With PBEsol + Landauer transport, we obtain for magnesium at a Σ3 (112)[1$\bar{1}$0] symmetrical tilt grain boundary in face-centered cubic copper (on Cu sites, solute coverage 6.39 atoms/nm²) (remark: the same calculation in r2SCAN missed its lab check on pure metals' clean boundaries; the solute changed the boundary's structure; may not be converged) a ΔRA relative to the clean boundary of 0.048 fΩ m², a specific resistance of 0.152 fΩ m², a R̄ of 14.6 % and a Landauer conductance per unit area of 0.9637 ×10¹⁵ S/m². Calculations on Cl at the Σ3 (112)[1-10] symmetric tilt grain boundary (coherent twin) in bcc Mo (substituting for Mo, 2.74 solute atoms per nm²) with PBEsol + Landauer transport (remark: the same calculation in r2SCAN missed its lab check on pure metals' clean boundaries) yield a ΔRA relative to the clean boundary of 0.247 fΩ m², a specific resistance of 0.889 fΩ m², a R̄ of 52.4 % and a Landauer conductance per unit area of 0.5899 ×10¹⁵ S/m². With LAK + Landauer transport, we obtain for substitutional Zn on the Ni site at the Σ5(310)[001] symmetric tilt grain boundary of CsCl-type NiAl (solute concentration per unit boundary area: 1.29 nm⁻²) (remark: the same calculation in r2SCAN missed its lab check on pure metals' clean boundaries; may not be converged) a ΔRA relative to the clean boundary of 0.021 fΩ m², a specific resistance of 0.616 fΩ m², a R̄ of 38.1 % and a Landauer conductance per unit area of 0.6182 ×10¹⁵ S/m². With LAK + Landauer transport, we obtain for Zn at the Σ11 STGB (boundary plane (113), tilt axis [1$\bar{1}$0]) in fcc Ir (on Ir sites, solute coverage 8.16 atoms/nm²) (remark: the same calculation in r2SCAN missed its lab check on pure metals' clean boundaries; may not be converged) a ΔRA relative to the clean boundary of 0.444 fΩ m², a specific resistance of 0.742 fΩ m², a R̄ of 59.8 % and a Landauer conductance per unit area of 0.8061 ×10¹⁵ S/m². Calculations on the B interstitial at the Σ5 (310)[001] symmetric tilt GB of CsCl-structured RuAl (solute concentration per unit boundary area: 3.55 nm⁻²) with PBEsol + Landauer transport (remark: the same calculation in r2SCAN missed its lab check on pure metals' clean boundaries; the solute changed the boundary's structure; may not be converged) yield a ΔRA relative to the clean boundary of -0.35 fΩ m², a specific resistance of 1.89 fΩ m², a R̄ of 71.3 % and a Landauer conductance per unit area of 0.3770 ×10¹⁵ S/m². With PBEsol + Landauer transport, we obtain for Zn substituting for Al at the (101)[010] symmetric tilt grain boundary in θ-CuAl2 (4.34 solute atoms per nm²) (remark: the same calculation in r2SCAN missed its lab check on pure metals' clean boundaries; a lower structure of the clean boundary exists; may not be converged) a ΔRA relative to the clean boundary of -0.072 fΩ m², a specific resistance of 0.565 fΩ m², a R̄ of 36.4 % and a Landauer conductance per unit area of 0.6433 ×10¹⁵ S/m². With PBEsol + Landauer transport, we obtain for Ti at the (11-24)[1-100] symmetric tilt grain boundary in hcp Ru (substituting for Ru, 3.1 solute atoms per nm²) (remark: the same calculation in r2SCAN missed its lab check on pure metals' clean boundaries; may not be converged) a ΔRA relative to the clean boundary of -0.052 fΩ m², a specific resistance of 0.689 fΩ m², a R̄ of 54.7 % and a Landauer conductance per unit area of 0.7936 ×10¹⁵ S/m². Calculations on O interstitial at the asymmetric Σ27 (1 $\bar{4}$ 1)/($\bar{1}$1 $\bar{4}$ 5) grain boundary in fcc Rh (35.4° misorientation) (position 3 in the MLIP stability order of 146 sites (most stable = 1), coverage of 1.09 solute atoms per nm²) with PBEsol + Landauer transport (remark: the same calculation in r2SCAN missed its lab check on pure metals' clean boundaries) yield a ΔRA relative to the clean boundary of 0.014 fΩ m², a specific resistance of 0.470 fΩ m², a mean electron reflection probability for incidence from the (1 $\bar{4}$ 1) grain of 52.5 %, a mean electron reflection probability for incidence from the ($\bar{1}$1 $\bar{4}$ 5) grain of 52.1 % and a Landauer conductance per unit area of 1.114 ×10¹⁵ S/m².